Simulation summary

Task: estimate the r2SCAN result for Mo3BaS3 (P6_3/m).
Answer: net moment 0.00 μB per atom

Task: estimate the r2SCAN result for YNiP (P63/mmc).
Answer: net moment 0.00 μB per atom

Q: What does r2SCAN+rVV10 give for RuFeVSi (F-43m)?
A: The net moment is 0.00 μB per atom.

Q: What does r2SCAN give for LiBS2O8 (C2)?
A: The net moment is 0.00 μB per atom.

Task: estimate the r2SCAN result for beta-Ta2N.
Answer: net moment 0.00 μB per atom

Q: What does r2SCAN give for Cd3Sm (R-3m) (remark: 4f moments left out)?
A: The net moment is 0.00 μB per atom.

Q: What does r2SCAN+rVV10 give for Be7BP3 (R3m)?
A: The net moment is 0.00 μB per atom.

Task: estimate the r2SCAN result for Ni17Ca2 (R-3m).
Answer: net moment 0.54 μB per atom

Task: estimate the r2SCAN result for CrV2O6 (Pc).
Answer: net moment 0.44 μB per atom

Q: What does r2SCAN give for Rb2Zr(BO3)2 (R-3m)?
A: The net moment is 0.00 μB per atom.

Task: estimate the r2SCAN+rVV10 result for KPdS2 (C2/m).
Answer: net moment 0.00 μB per atom

Task: estimate the r2SCAN result for RbNa3SnO3 (P-3).
Answer: net moment 0.00 μB per atom